Computed values

formula; space group; method; volume per atom [Å³/atom]
RhIr3; Pm-3m; DFT-LDA; 14